1. the reaction cyclo[C(CH2CH3)CH2CH2CHCH]* → EtCpH* + H* on Ru(0001), EtCpH: 1-ethylcyclopentadiene: harmonic transition-state theory on r2SCAN+rVV10//rev-vdW-DF2 (remark: the same calculation in rev-vdW-DF2 missed its lab check on barriers) log10 of the forward rate constant in s⁻¹ (200 °C) 9.7, log10 of the forward rate constant in s⁻¹ (300 °C) 10.4, log10 of the forward rate constant in s⁻¹ (400 °C) 10.9, log10 of the backward rate constant in s⁻¹ (300 °C, per site at unit coverages) 5.4
2. alpha-Ga₂O₃, fluorine at an interstitial site (Fᵢ): DFT-HSE06 (remark: a lower state may be missing; the host's gap may be too narrow; this method missed its lab check) transition level above valence band (+3/+1) 0.97 eV, transition level below conduction band (+3/+1) 3.67 eV, transition level above valence band (+1/-1) 2.54 eV, transition level below conduction band (+1/-1) 2.09 eV
3. methylated amorphous SiO2 (a model of SiOCH), with 2.8 Si-CH3 and 1.4 OH per nm², carrying the product of O-H* + Ru(dmbd)(CO)3 → O-Ru(CO)3(dmbd·H)*, reaction Ru(CO)3(dmbd·H)* + H2 → Ru(CO)2(dmbd·H)(H2)* + CO, supercell area 1.45 nm², p_gas = 10 Pa: transition-state theory on ωB97M-V//r2SCAN+rVV10 (remark: not checked against measurements; one patch of a glass that a learned potential made; the ligand could probably leave far faster unaided; the saddle may be that of another motion; the slab may have a lower form; with estimated vibrations) log10 of the net rate per site in s⁻¹, ignoring competing reactions (150 °C) -11.1, log10 of the net rate per site in s⁻¹, ignoring competing reactions (250 °C) -8.2, log10 of the net rate per site in s⁻¹, ignoring competing reactions (350 °C) -6.3, log10 of the net rate per site in s⁻¹, ignoring competing reactions (450 °C) -4.9
4. bare a-InGaZnO₄, C atom (bonded to 2 H, C and Zn, and to Zn of the surface) of intact adsorbed ZnEt2, 0.86 nm⁻² coverage: r2SCAN+rVV10 (remark: one small patch, and a learned potential made the glass; at best metastable, as a reacted form is lower) shortest bond length C-H 1.10 Å, longest bond length C-H 1.11 Å, bond length C-C 1.53 Å, bond length C-Zn 2.11 Å, bond length C-Zn (to the surface) 2.14 Å, height above the adsorbate-free surface's top heavy atom 0.6 Å
5. two-atom system of uncharged Ar and As in free space, lowest-energy state found, with respect to the isolated atoms: scalar-relativistic MP2 (remark: not checked against measurements) interaction energy (0.4 Å apart) 2141.7 eV, interaction energy (0.45 Å apart) 1581.6 eV, interaction energy (0.5 Å apart) 1158.0 eV, interaction energy (0.6 Å apart) 633.3 eV, interaction energy (0.7 Å apart) 378.3 eV, interaction energy (0.8 Å apart) 243.1 eV
6. gas-phase abstraction Ru(C2H5)Cp(CO)2 + NH2 → Ru(C2H4)Cp(CO)2 + NH3: PBE0-D3(BJ)//ωB97X-D3(BJ) (remark: the same calculation in ωB97M-V missed its lab check on activation energies) activation enthalpy at 298 K (from separated reactants, doublet path) 5.4 kJ/mol
7. isolated slab with 5 metal-atom layers built from bulk antipolar Pbca ZrO₂ in the (201) orientation, indices in the a, b, c = 10.1, 5.3, 5.1 Å setting, adsorbate-free: r2SCAN on r2SCAN+rVV10 geometries (remark: not checked against measurements; it may have no barrier to the lower form; only metastable) surface energy (mean of both faces) 1.54 J/m², energy relative to the bulk monoclinic (P21/c) phase 764.6 meV per cation, magnitude of the difference between its faces' vacuum levels 0.28 eV
8. Ca/Nb co-doped tetragonal HfO₂ (P42/nmc) with 3.12% Ca and 6.25% Nb on the cation sites, stress-free, Hf₂₉Nb₂CaO₆₄ SQS supercell, one configuration: DFT-HSE06 (remark: not checked against measurements; the tetragonal cell is distorted, and is tetragonal only on average) mean optical permittivity 4.50
9. isolated Nb atom on defective free-standing ML 1H-WSe₂ (one V_Se, upper Se sublayer), adsorbed from above, 80-atom sheet supercell: r2SCAN+rVV10 highest filled level relative to the vacuum (on the atom's side) -4.31 eV, lowest empty level relative to the vacuum (on the atom's side) -3.59 eV
10. Al1 Rh1 (Pm-3m, No. 221), randomly distributed substitutional Al on Rh sites, concentration 24% on the rhodium sublattice, 11.8 per 100 sites overall, frozen ions, orientationally averaged: r2SCAN + Kubo-Greenwood on PBEsol geometries (remark: not checked against measurements; a cell changed shape, which a film might not allow) residual resistivity 98.9 μΩ cm, residual resistivity per defect concentration 8.4 μΩ cm per % of sites
11. one Mg atom on a free-standing pristine SnS₂ monolayer with the octahedral 1T structure, where the atom settles on the sheet: r2SCAN+rVV10 Bader charge of Mg 1.67 e, Hirshfeld moment of Mg 0.00 μB, net spin moment 0 μB, shortest Mg-S distance 2.41 Å
12. an isolated pair of neutral K and Co atoms, lowest electronic state found, head-on collision, by centre-of-mass energy: scalar-relativistic LDA (remark: not checked against measurements) distance of closest approach (at 1000 eV) 0.4957 Å, distance of closest approach (at 3000 eV) 0.3311 Å